First-principles data

[PBEsol] GeSi5N8 [Pm], ε_biax = -3% in the (001) plane, all other strains zero (remark: doubtful): energy relative to the unstrained structure = 35.52 meV/atom
[rigid-ion Morse (force field)] BaSrZr2O6 [P4/mmm], biaxially strained by -4.5% in the (001) plane: energy relative to the unstrained structure = 97.23 meV/atom, mean in-plane stress σ_∥ (positive = tensile) = -26.80 GPa
[PBE] Ga3As2Sb [Imm2], ε_biax = -3% in the (100) plane, all other strains zero: energy relative to the unstrained structure = 20.92 meV/atom, mean in-plane stress σ_∥ (positive = tensile) = -4.613 GPa
[GFN1-xTB (tight binding)] In2GaAl3P6 [Cm], -1% [010] uniaxial strain: energy relative to the unstrained structure = 0.659 meV/atom, σ_uniaxial (tensile > 0) = -0.922 GPa
[SevenNet-l3i5 (machine-learned potential)] W7Mo [C2/m], +1.6% uniaxial strain along [010]: energy relative to the unstrained structure = 2.982 meV/atom, σ_uniaxial (tensile > 0) = 3.682 GPa
[PBE] Ti2PtPdSi2 [Pmn2_1], ε_biax = +3% in the (100) plane, all other strains zero: energy relative to the unstrained structure = 30.69 meV/atom, mean in-plane stress σ_∥ (positive = tensile) = 10.40 GPa
[MACE-MPA-0 (machine-learned potential)] MnFe5Se6 [P-3m1], biaxially strained by +2.4% in the (0001) plane: energy relative to the unstrained structure = 6.201 meV/atom, mean in-plane stress σ_∥ (positive = tensile) = 2.424 GPa
[SevenNet-0 (machine-learned potential)] Zr4S5Se3, two-dimensional (2D) nanosheet, ε_biax = +3.2% in plane: energy relative to the unstrained structure = 17.42 meV/atom, mean normal membrane stress (tension positive) = 2.046 N/m
[PBE] paratellurite (TeO2), biaxially strained by +0.8% in the (001) plane: energy relative to the unstrained structure = 0.158 meV/atom, mean in-plane stress σ_∥ (positive = tensile) = 0.503 GPa
[rev-vdW-DF2] Sc2Ge2Te5 [P-3m1], biaxially strained by +0.8% in the (0001) plane: energy relative to the unstrained structure = 0.867 meV/atom, mean in-plane stress σ_∥ (positive = tensile) = 0.643 GPa
[PET-MAD-S 1.6 (machine-learned potential)] Ti2HfCN2 [I4mm], biaxially strained by +2.4% in the (001) plane: energy relative to the unstrained structure = 21.52 meV/atom, mean in-plane stress σ_∥ (positive = tensile) = 12.77 GPa
[PBEsol] WSe2, two-dimensional (2D) nanosheet, ε_biax = +2% in plane: energy relative to the unstrained structure = 10.75 meV/atom, mean normal membrane stress (tension positive) = 2.813 N/m
[PET-OMat-S (machine-learned potential)] Fe2PtNi5 [Pmmm], biaxially strained by -2.4% in the (100) plane: energy relative to the unstrained structure = 11.61 meV/atom, mean in-plane stress σ_∥ (positive = tensile) = -6.757 GPa
[MACE-MPA-0 (machine-learned potential)] CrWN2 [Pmm2], +2% [010] uniaxial strain: energy relative to the unstrained structure = 5.183 meV/atom, σ_uniaxial (tensile > 0) = 9.180 GPa
[PET-OMat-S (machine-learned potential)] GaB2As3 [Imm2], biaxially strained by +1% in the (001) plane: energy relative to the unstrained structure = 2.017 meV/atom, mean in-plane stress σ_∥ (positive = tensile) = 1.869 GPa
[PBEsol] YScAlN3 [P3m1], ε_biax = +1.5% in the (0001) plane, all other strains zero: energy relative to the unstrained structure = 7.445 meV/atom, mean in-plane stress σ_∥ (positive = tensile) = 7.074 GPa